Calculated properties

LiCr4Mn3O12 (Im-3, #204) by DFT (r2SCAN) -> calculated k-mesh bandgap (can be wider than the actual bandgap, values under 0.1 eV given as 0) 0.00 eV